Calculated properties

| Compound | Symmetry | Functional | Remark | θ_D from elastic constants [K] |
|---|---|---|---|---|
| Au3AsSe4 | I-42m | DFT-PBEsol | - | 138.6 |
| magnesium sulfide | Pmmn | DFT-PBEsol | - | 311.6 |
| Pb2SnS2Se | P3m1 | optPBE-vdW | - | 207.0 |
| HfZr2Cu | P4/mmm | DFT-HSE06 | - | 305.9 |
| InGa2AsNSb | P1 | SevenNet-l3i5 (machine-learned potential) | - | 212.3 |
| V2RhC | R3m | DFT-PBEsol | - | 549.2 |
| orthorhombic gallium(III) selenide | - | DFT-PBEsol | - | 225.6 |
| Ge4TeSeS4 | P1 | PET-MAD-S 1.6 (machine-learned potential) | doubtful: it relaxed to a cell whose proportions differ from the given one's by over 8% | 141.3 |
| In4HfO8 | C2/m | DFT-PBEsol | - | 342.8 |
| CoAl3 | Cmcm | DFT-r2SCAN | - | 556.5 |
| W2IrRh | P4/mmm | DFT-r2SCAN | - | 424.3 |
| ZrAuAl2 | P4/mmm | DFT-PBEsol | - | 369.2 |
| Ga3BP4 | Pmm2 | PET-OMAD-S (machine-learned potential) | - | 475.1 |
| LaNbS4 | P2/c | DFT-PBEsol | - | 285.1 |
| Tl2CdGeS4 | I-42m | DFT-PBEsol | - | 163.0 |
| SrCaMgAsP | Cmc21 | DFT-r2SCAN | - | 352.0 |
| CaAuAs | P-62m | PET-OMAD-S (machine-learned potential) | - | 241.0 |
| CsNaHgSe2 | I-4m2 | WC | - | 154.8 |
| Li2SiS3 | Cc | DFT-PBEsol | - | 351.4 |
| RbVOCl4 | C2 | DFT-HSE06 | - | 119.6 |
| Mg2Ni4AsP3 | Amm2 | PET-OMat-S (machine-learned potential) | - | 321.4 |
| Cs2CuAuI6 | I4/mmm | DFT-PBEsol | - | 105.5 |
| Fr2Ga2Sb2O | C2/m | DFT-PBEsol | - | 163.5 |
| Cd3Mg3S2Se4 | P3m1 | DFT-PBEsol | - | 216.4 |